First-principles data

AlN (P6₃mc), Si_Al at the perfect basal screw dislocation, Burgers vector 1/3⟨11-20⟩, line along ⟨11-20⟩, core structure: shuffle set, in the middle of a six-membered ring, one defect per 12.4 Å of line by HSE06 on r2SCAN geometries (remark: not checked against measurements) => ground-state charge of the core-segregated defect with EF at the middle of the band gap 1 e, equilibrium charge state q in the bulk for EF = E_VBM + Eg/2 1 e, charge transition level ε(+1/-1) at the dislocation core, relative to the bulk VBM 4.03 eV
clean GeO₂(110) (rutile), reaction Ge* + 2 BCl3(g) → [2 B in Ge's place, with 2 Cl adsorbed]* + GeCl4(g) at a top Ge atom (originally bonded to 5 O), A = 1.43 nm² per surface cell by RPBE//r2SCAN+rVV10 (remark: not checked against measurements; sensitive to the slab's thickness) => ΔE_conv -1.97 eV
SiH₄* → SiH₃* + H* on the Si-terminated Mo₃Si(110) surface with 3.7 N(CH₃)₂/nm² preadsorbed, lateral cell area: 1.35 nm² by harmonic transition-state theory on rev-vdW-DF2 (remark: this method missed its lab check on clean surfaces' barriers; the layer rearranges into a higher form than its reference, and a lower one may exist; the search may have missed a lower arrangement of the layer) => log10(k1/s⁻¹), forward step, T = 200 °C 10.1, log10(k1/s⁻¹), forward step, T = 300 °C 10.7, log10(k1/s⁻¹), forward step, T = 400 °C 11.1, log10 kb (s⁻¹ per site, unit coverages) at 300 °C 13.1, log10 of the reactive sticking coefficient at 300 °C, neglecting site blocking by the layer 0.0
unsupported (011) nanosheet comprising 8 cationic layers of orthorhombic Pca21-HfO₂, bulk P ∥ c, 1×2 cell, 1 × [OH⁻(ads) on the +P face, H⁺(ads) on the −P face] per 74 Å² cell by r2SCAN+rVV10 (remark: not checked against measurements; sensitive to the arrangement of H) => vacuum level step across the film (positive-polarization side minus negative-polarization side) -0.39 eV
Cr at the coincidence boundary between Ru (0001) and WC-prototype TaN (0001) terminated by Ta, most open Ru site substituted (one solute per 1.01 nm²), 16:13 commensurate cells, misorientation 13.9°, TaN strains 2.2% and 2.2% by r2SCAN meta-GGA (remark: not checked against measurements; an idealized interface, with no sites tried inside the TaN) => E_seg vs. substitutional solute in bulk Ru (E_seg < 0: segregation favored) 0.10 eV
reaction Cu(hfac)2* → Cu(hfac)* + hfac* on Al-terminated θ-CuAl2(001) precovered with 21.9 Cu per nm², 1.83 nm² cell, hfac: hexafluoroacetylacetonate by r2SCAN+rVV10//rev-vdW-DF2 (remark: the same calculation in rev-vdW-DF2 missed its lab check on clean surfaces' barriers; the surface itself rearranges; counts from the reactant's rearranged layer; the layer is metastable; only an estimate, as no saddle converged) => transition-state energy relative to the gas-phase reactant -3.92 eV
AuAl₂ (Fm3̄m), interstitial S (Sᵢ) diffusion, ground state S on an Au site with the Au atom pushed out, 1 bar S₂, dilute limit, no compound formation by r2SCAN+rVV10 + harmonic transition-state theory on rescaled r2SCAN geometries and vibrations (remark: not checked against measurements; the lowest interstitial has a host atom off its site, which may take a high barrier to reach; in the undisturbed crystal it would dissolve less, bind to vacancies more strongly and perhaps move faster) => log10 permeability in atoms/(m·s) at 100 °C -5.1, log10 permeability in atoms/(m·s) at 400 °C 5.6, log10 permeability in atoms/(m·s) at 800 °C 10.6
amorphous 3:1:2 indium-gallium-zinc oxide, O atom (bonded to 3 In and 1 Zn; 3.32 Å from the defect) at an O vacancy (charge +2; the missing O was bonded to 2 In, 1 Ga and 1 Zn; nearest metals In at 2.0 Å, Ga at 2.1 Å, In at 2.6 Å, Zn at 2.8 Å and Zn at 3.2 Å) by r2SCAN meta-GGA (remark: not checked against measurements; a learned potential made the glass; includes a lasting rearrangement of the glass; without the cell's charged background, about 0.2 eV higher per unit of positive charge; with the core hole its sign may differ) => initial-state chemical shift of the O 1s binding energy from its mean in the defect-free film 0.19 eV, ΔEB(O 1s, initial state) with respect to the same site in the defect-free cell 0.03 eV
C dangling bond (backed by three C) with added H near the interface of SiO2 on diamond(111), 0.9 Å into the diamond from interface 1 by HSE06 hybrid DFT (remark: one site in one model; a lower structure may be missing; not checked against measurements) => binding energy (positive if bound) relative to interstitial H 3.0 Å into the diamond (Fermi level at the VBM of diamond) 5.70 eV, binding energy (positive if bound) relative to interstitial H 3.0 Å into the diamond (Fermi level at mid-gap of diamond) 7.19 eV, binding energy (positive if bound) relative to interstitial H 3.0 Å into the diamond (Fermi level at the CBM of diamond) 3.71 eV
SiCl₃CH₂CHCH₂* on NiSi(010) (Ni/Si termination, cell with b < a < c) by detailed balance with unit sticking on optB88-vdW//rev-vdW-DF2 (remark: the same calculation in rev-vdW-DF2 missed its lab check on binding energies) => desorption rate constant at 200 °C, log10(k/s⁻¹) -2.4, desorption rate constant at 300 °C, log10(k/s⁻¹) 1.4, desorption rate constant at 400 °C, log10(k/s⁻¹) 4.0
free-standing α-Al₂O₃(011̄2) slab (corundum, R3̄c) with 8 cation layers, indexed on a 4.8 × 4.8 × 13.0 Å cell, 2×2 supercell, clean, 1 La substituting for Al per 97 Å² cell in the outermost cation layer by r2SCAN on r2SCAN+rVV10 geometries (remark: not checked against measurements) => solution energy (taking up hexagonal La2O3 and giving off corundum) -0.594 eV per La, change in vacuum-level offset upon doping (face nearer the dopants minus far face) -1.32 eV
amorphous 1:2:1 indium-gallium-zinc oxide, Ga atom (bonded to 5 O; 3.33 Å from the defect) at an O vacancy holding two H (charge +2; as one H on metal and a hydroxyl; the missing O was bonded to 2 In, 1 Ga and 1 Zn; nearest metals Zn at 2.0 Å, In at 2.2 Å, In at 2.3 Å, Ga at 2.5 Å and In at 3.4 Å) by r2SCAN meta-GGA (remark: not checked against measurements; a learned potential made the glass; without the cell's charged background, about 0.2 eV higher per unit of positive charge; with the core hole its sign may differ) => initial-state chemical shift of the Ga 1s binding energy from its mean in the defect-free film 0.04 eV, ΔEB(Ga 1s, initial state) with respect to the same site in the defect-free cell 0.17 eV
α-Al₂O₃, pair made of C substituting for O and Y substituting for Al (CO–YAl), charge 0, spin 1, about C1 symmetry, nucleus: Y with 5 O at 2.06 to 2.33 Å and 1 C at 2.35 Å, part of the defect, 2.35 Å from the atom with the most spin by r2SCAN on HSE06 geometries (remark: the isotropic part lacks core polarization) => isotropic HFCC of ⁸⁹Y -31.1 MHz, axial component b of the ⁸⁹Y hyperfine tensor (where A∥ = a + 2b) -5.12 MHz
crystalline GaAlAs₂ (P-4m2) with 6.8×10²⁰ cm⁻³ of Mg impurities at 6.25% Ga-site occupancy, ordered alloy phase, periodic dopants in the neutral charge state, undoped r2SCAN lattice vectors, spin-orbit effects omitted by TASK on r2SCAN geometries (remark: not checked against measurements) => ΔE_VBM (doped minus undoped, host cores aligned) 0.055 eV, VBM spectral weight 97 %, magnesium character of the valence band edge 0.4 %, CBM energy of the doped crystal relative to the pristine CBM, after alignment at the host cores 0.068 eV, spectral weight retained by the conduction band edge 82 %, magnesium character of the conduction band edge 0.1 %
Na interstitial in a-GeSe, total charge +1, sample mean over the set of cells by HSE06 on r2SCAN geometries (remark: not checked against measurements; a learned potential made the glass) => Em (10 Å, from lowest-energy site) 0.73 eV
hydrogen-terminated silicon (100)-(2×1) with one hydrogen atom at each end of every dimer, band of the symmetric C-H stretch of CH3 bonded to C (6 modes per cell) at the reacting site after the step Si-H* + Hf(NEt2)4 → Si-Hf(NEt2)3* + HNEt2, A_cell = 1.2 nm² by rev-vdW-DF2 (remark: the product may have lower forms) => harmonic freq. (intensity-weighted avg.) 2935 cm^-1
reaction Al(Me-amd)(C2H5)* → Al(Me-amd)* + C2H5* on Al/Cu-terminated η2-CuAl(001) (axes b < c < a), Me-amd: N,N'-dimethylacetamidinate by rev-vdW-DF2 (remark: this method puts whole depositions too far uphill) => reaction energy with each species adsorbed separately 0.64 eV
vacant Al site near the interface of SiO₂ on both polar faces of Al₀.₂₅Ga₀.₇₅N, interface 1 (SiO₂ against metal-polar (0001) Al₀.₂₅Ga₀.₇₅N), 5.8 Å into Al₀.₂₅Ga₀.₇₅N, bonded to 4 N by HSE06 hybrid DFT (remark: one site in one model; the defect moves or rebonds away from this site) => net magnetic moment (spin only) in charge state +4 1 μ_B, minimum nitrogen–nitrogen separation across the vacancy in the +4 charge state 1.26 Å, max. Hirshfeld spin per atom (N, q = +4) 0.75 μ_B
Al-terminated NiAl(100) with an adsorbed Ni atom by rev-vdW-DF2 => minimum bond length from adsorbed-species nickel to surface aluminum 2.36 Å
hexagonal La₂O₃, Co substituting for La (CoLa), total magnetization (μB): 5 for q = +3, 6 for q = +2 by r2SCAN + one-dimensional multiphonon theory with HSE06 coupling (remark: the same atoms are lower as another defect; may be a broken-symmetry spin state; the spin is unsure; one charge would lose its carrier to a band; the host also self-traps holes; from an extrapolated curve; such values missed their lab check badly, and real capture can be far faster) => direct MPE hole capture cross section at 300 K (initial charge +2) 2.5e-22 cm²
transition-state structure for F diffusing into CoSi₂(110) (Co/Si termination), F overlayer of 9.9 nm⁻² (8/cell), least-bound adatom between its lowest-energy sites at depth ≤ 2.15 Å and at 2.15–4.3 Å, the rest remaining on the surface by rev-vdW-DF2 (remark: the layer reconstructs the surface, and other reconstructions may be lower) => height h of F above the top atoms of the bare surface -2.24 Å, nearest-neighbor F–Si distance 1.79 Å, nearest-neighbor F–Co distance 1.97 Å, minimum separation between this F and the remaining F adatoms 4.74 Å, net charge on fluorine (Bader partitioning) -0.90 e
the aqueous cleavage of the Si-O bond of SiF3-OSiH3 (a cluster model of SiO2) by water (helped by H2SO4), 3 further explicit waters, etchant at 1 mol/L, its parts already together, associative path by ωB97M-V/SMD//B3LYP-D4 (remark: this method missed its lab check) => electronic energy of the product complex relative to the isolated reactants -20.5 kJ mol⁻¹
SiH₃N(CH₃)₂/TaSi₂(101̄2) (Si termination, N(CH₃)₂ precoverage 3.9 nm⁻²), lateral cell area: 1.53 nm² by rev-vdW-DF2 (remark: this method missed its lab check on clean surfaces; an adsorbed state may be short-lived; it may split as it lands) => adsorption energy, with more negative values meaning stronger binding -0.37 eV
a single Bi adatom at a close-packed step of Au(100) by transition-state theory on RPBE with r2SCAN+rVV10's prefactor (remark: the same calculation in r2SCAN+rVV10 missed its lab check on barriers; the prefactor is assumed, and may be tenfold off) => exchange-mediated step-descent rate per path, 25 °C 4.3 s⁻¹, exchange-mediated step-descent rate per path, 100 °C 910 s⁻¹, exchange-mediated step-descent rate per path, 250 °C 410000 s⁻¹, exchange-mediated step-descent rate per path, 400 °C 1.2e+07 s⁻¹
tetragonal (P42/nmc) phase of Hf₀.₅Zr₀.₅O₂ doped with Y on 12.5% of cation sites, with 3.12% of the O sites vacant for charge compensation, in-plane lattice fixed to the polar phase's (111) plane at -2% biaxial strain, most stable orientation of this phase, one Hf₁₄Zr₁₄Y₄O₆₂ special quasirandom structure by r2SCAN meta-GGA (remark: the same calculation in r2SCAN+rVV10 missed its lab check) => relative energy with respect to the ferroelectric Pca2_1 film -16.7 meV per formula unit
HfO₂:Sc (Pca2₁, 12.5% cation-site substitution, 3.12% of O sites vacant for charge balance), in-plane lattice fixed to the polar phase's (001) plane at 0% biaxial strain, most stable orientation of this phase, one Hf₂₈Sc₄O₆₂ special quasirandom structure by r2SCAN+rVV10 => cell volume per cation 33.08 Å^3, in-plane film stress, averaged over the two in-plane directions (tensile > 0) 0.0 GPa
sublimation Al2(C11H23NO3)2(Me)2(s) → Al2(C11H23NO3)2(Me)2(g) (C11H23NO3 has SMILES COCCN(CC(C)(C)[O-])CC(C)(C)[O-]), molecular crystal, space group P1̄, Z = 1 in the primitive cell by rev-vdW-DF2 (remark: this method missed its lab check on differences between like compounds) => ZPE(gas) − ZPE(crystal) -7.7 kJ mol⁻¹
rupture of the Si–Br bond of the post-halogen-etch silicon model cluster Si(SiH₃)₃–Br by HF(aq), with 6 extra explicit water molecules and 1 M etchant, via an associative route by B3LYP-D4/C-PCM (remark: this method missed its lab check; rough, as its top isn't a saddle) => ΔG(lower → upper point) at T = 25 °C using the barrier-determining pair from ωB97M-V 44.2 kJ mol⁻¹
antimonselite (Sb₂Se₃), Te substituting for Se (TeSe), substitutional on Wyckoff letter c (multiplicity 4), antimony coordination number 3, mean neighbour distance 2.87 Å by HSE06 hybrid DFT (remark: a charge may not be stable) => (2+/0) level relative to the valence band maximum 0.30 eV, (2+/0) level's depth below the conduction band minimum 1.14 eV
amorphous InGaZnO4 (cooled at 3 K/ps), Ga atom (bonded to 4 O; to 5 O without the defect; 2.32 Å from the defect) at an O vacancy (charge +2; the missing O was bonded to 2 In, 1 Ga and 1 Zn; nearest metals Zn at 2.3 Å, Ga at 2.3 Å, In at 2.4 Å, In at 2.4 Å and Zn at 3.7 Å) by HSE06 on r2SCAN geometries (remark: such values missed their lab check; a learned potential made the glass) => ⁷¹Ga quadrupole coupling C_Q (eQV_zz/h) 28.1 MHz
h-BN (P63/mmc), Al on B's site next to Be on B's site, at the measured lattice, charge 0, spin 1/2, about C1 symmetry, nucleus: N with 2 B at 1.41 Å and 1 Be at 1.55 Å, 2.55 Å from the atom with the most spin by r2SCAN on HSE06 geometries => ¹⁴N NQCC -1.78 MHz, spin density integrated over the atom's Voronoi cell 0.070 electrons
HfZrO₄ (Cmmm), Re substituting for Zr (ReZr), dopant-favourable growth limit, (Δμ_Re, Δμ_Zr) = (0, -6.31) eV with respect to the elements by r2SCAN with HSE06 band edges (remark: the host itself is unstable; the chemical potentials are unsure; not checked against measurements) => formation energy in the +3 charge state with the Fermi level at the valence band maximum -5.68 eV, formation energy in the +2 charge state with the Fermi level at the valence band maximum -3.98 eV, formation energy in the +1 charge state with the Fermi level at the valence band maximum -1.80 eV, formation energy in the 0 charge state with the Fermi level at the valence band maximum 0.68 eV, formation energy in the -1 charge state with the Fermi level at the valence band maximum 4.86 eV, formation energy in the -2 charge state with the Fermi level at the valence band maximum 9.49 eV